DFT results

rhombohedral KSc2NbO6 (R3)
functional: r2SCAN
formation energy per atom: -3.22 eV per atom

tetragonal MgAg2SnS4 (I-4)
functional: PBEsol
formation energy per atom: -0.55 eV per atom

tetragonal Ta2SbAsO10 (P-4)
functional: r2SCAN+D3(BJ)-ATM
formation energy per atom: -2.17 eV per atom

orthorhombic Zr2VWCo2Si4 (C222)
functional: r2SCAN
formation energy per atom: -0.47 eV per atom

rhombohedral In6GaSbAs6 (R3m)
functional: HSE06
remark: doubtful: it includes the strain energy of another functional's geometry
formation energy per atom: -0.35 eV per atom

tetragonal TaNi6Cd (P4/mmm)
functional: PBEsol
formation energy per atom: -0.19 eV per atom

monoclinic CaOF (C2/m)
functional: r2SCAN+D3(BJ)
formation energy per atom: -3.25 eV per atom

trigonal W3VSi2C6 (P3m1)
functional: MACE-MPA-0 (machine-learned potential)
formation energy per atom: 0.19 eV per atom

rhombohedral CsNa2RhCl6 (R-3)
functional: MACE-MPA-0 (machine-learned potential)
formation energy per atom: -1.50 eV per atom

Sr2AuCuAs2 (P-6m2)
functional: SCAN
formation energy per atom: -1.01 eV per atom

Mg3MoO6 (R3)
functional: RPA@r2SCAN
formation energy per atom: -2.60 eV per atom

L12 ZrPt3 (Pm-3m)
functional: PET-OMat-S (machine-learned potential)
formation energy per atom: -1.04 eV per atom
experiment: ZrPt3 (P63/mmc): formation enthalpy = -552 kJ/mol, or -1.43 eV/atom (298 K)

BaPdSi3 (I4mm)
functional: LDA
formation energy per atom: -0.61 eV per atom

hexagonal CrCo2 (P63/mmc)
functional: vdW-DF2
formation energy per atom: 0.17 eV per atom

CuAl2-type Cr2B
functional: rMS-RPBEl
formation energy per atom: -0.26 eV per atom

orthorhombic Sn2CN4 (Aea2)
functional: optB88-vdW
formation energy per atom: 0.36 eV per atom

rhombohedral CsBrCl2 (R-3m)
functional: LDA
formation energy per atom: -1.40 eV per atom

tetragonal Mg3Au4Al (P4/mmm)
functional: PBEsol
formation energy per atom: -0.54 eV per atom

trigonal MgZn2Te3 (P-3m1)
functional: PBEsol
formation energy per atom: -0.35 eV per atom

rhombohedral ordered CdS0.6Se0.4 (R-3m)
functional: PET-MAD-S 1.6 (machine-learned potential)
formation energy per atom: -0.71 eV per atom

tetragonal Au2AgCu2Sn (P-4m2)
functional: PET-OMat-S (machine-learned potential)
formation energy per atom: 0.12 eV per atom

Ti2GaC (R3m)
functional: TM
formation energy per atom: -0.83 eV per atom

tetragonal ordered InP0.4Sb0.6 (I-4m2)
functional: LDA
remark: doubtful: it includes the strain energy of another functional's geometry
formation energy per atom: -0.08 eV per atom

orthorhombic Co3In2Ge (Cmmm)
functional: r2SCAN+rVV10
formation energy per atom: 0.15 eV per atom

hexagonal AuCu6Si (P-6m2)
functional: PET-MAD-S 1.6 (machine-learned potential)
formation energy per atom: -0.02 eV per atom

BaSc2Mg (Fm-3m)
functional: rev-vdW-DF2
formation energy per atom: 0.33 eV per atom

tetragonal NaCdSb (P4/nmm)
functional: r2SCAN+rVV10
remark: doubtful: it includes the strain energy of another functional's geometry
formation energy per atom: -0.41 eV per atom

tetragonal Y3ZnCu2 (P4/mmm)
functional: r2SCAN
formation energy per atom: -0.29 eV per atom

tetragonal Cs3AgAuCl2Br3 (I4mm)
functional: rMS-RPBEl
formation energy per atom: -1.11 eV per atom

tetragonal NiAu2In (P4/mmm)
functional: r2SCAN+rVV10
formation energy per atom: 0.00 eV per atom

tetragonal SrRhSi (P4/nmm)
functional: HSE06
formation energy per atom: -0.91 eV per atom

Sr2GeO4 (Fddd)
functional: PBEsol+D3(BJ)
remark: doubtful: it includes the strain energy of another functional's geometry
formation energy per atom: -2.68 eV per atom